{"formula": "a-HfO₂ functionalized with OH at 6.7 groups/nm²", "case": "adsorbed product of the step O-H* + Hf(NMe2)4 → O-Hf(NMe2)3* + HNMe2, adsorbed at an areal density of 0.84/nm²", "xc": "r2SCAN on r2SCAN+rVV10 geometries", "remark": "one small patch, and a learned potential made the glass; the product may have lower forms", "vacuum-level shift upon adsorption (vs. the adsorbate-free surface) [eV]": -0.01}
{"formula": "hydroxylated α-Al2O3(0001), with 15.3 bridging OH per nm²", "case": "intact adsorbed Zr(NMe2)4, coverage 0.73 per nm²", "xc": "r2SCAN on r2SCAN+rVV10 geometries", "vacuum-level shift upon adsorption (vs. the adsorbate-free surface) [eV]": 0.31}
{"formula": "OH/H-terminated Si(100)-(2×1) (one of each per dimer, all OH on the same side of the dimer row)", "case": "reacted EtCOOH (inserted into a surface Si-Si bond), adsorbed at an areal density of 0.85/nm²", "xc": "r2SCAN on r2SCAN+rVV10 geometries", "remark": "other products may be lower", "vacuum-level shift upon adsorption (vs. the adsorbate-free surface) [eV]": -0.27}
{"formula": "amorphous SiO2 with 4.1 Si-CH3 per nm²", "case": "intact adsorbed CF3COOH, coverage 0.69 per nm²", "xc": "r2SCAN on r2SCAN+rVV10 geometries", "remark": "one small patch, and a learned potential made the glass", "vacuum-level shift upon adsorption (vs. the adsorbate-free surface) [eV]": 0.08}
{"formula": "clean MgO(100)", "case": "intact adsorbed SiF4, adsorbed at an areal density of 0.71/nm²", "xc": "r2SCAN on r2SCAN+rVV10 geometries", "vacuum-level shift upon adsorption (vs. the adsorbate-free surface) [eV]": 0.53}
{"formula": "β-Si₃N₄ (0001) facet functionalized with NH₂ at 6.0/nm² and NH at 6.0/nm²", "case": "adsorbed product of the step N-H* + AlMe2(OiPr) → N-AlMe(OiPr)* + CH4, adsorbed at an areal density of 0.67/nm²", "xc": "r2SCAN on r2SCAN+rVV10 geometries", "remark": "the product may have lower forms", "vacuum-level shift upon adsorption (vs. the adsorbate-free surface) [eV]": 0.33}
{"formula": "InGaZnO₄ (amorphous, bare surface)", "case": "intact adsorbed ZrCl4, adsorbed at an areal density of 0.86/nm²", "xc": "r2SCAN on r2SCAN+rVV10 geometries", "remark": "one small patch, and a learned potential made the glass", "vacuum-level shift upon adsorption (vs. the adsorbate-free surface) [eV]": 0.40}
{"formula": "NH₂/NH₃-terminated AlN(0001) (3:1, one adsorbate on each top Al atom)", "case": "reacted HF (split into F (on Al) and H (on N)), adsorbed at an areal density of 1.00/nm²", "xc": "r2SCAN on r2SCAN+rVV10 geometries", "remark": "the slab has an unscreened polarization field; other products may be lower", "vacuum-level shift upon adsorption (vs. the adsorbate-free surface) [eV]": 0.23}
{"formula": "hydroxyl-terminated hexagonal La₂O₃(0001) with a surface OH density of 10.0 nm⁻²", "case": "adsorbed product of the step OH* + MeSO3H → O3SMe* + H2O, adsorbed at an areal density of 0.83/nm²", "xc": "r2SCAN on r2SCAN+rVV10 geometries", "remark": "one of several forms of this termination; the surface is metastable, as it has a lower form; the product may have lower forms", "vacuum-level shift upon adsorption (vs. the adsorbate-free surface) [eV]": 0.13}
{"formula": "hydroxylated (1̄11) face of monoclinic-phase ZrO₂ bearing 4.5 bridging OH groups per square nanometer", "case": "intact adsorbed iPrOH, adsorbed at an areal density of 0.75/nm²", "xc": "r2SCAN on r2SCAN+rVV10 geometries", "remark": "a bond of the surface opens", "vacuum-level shift upon adsorption (vs. the adsorbate-free surface) [eV]": -0.27}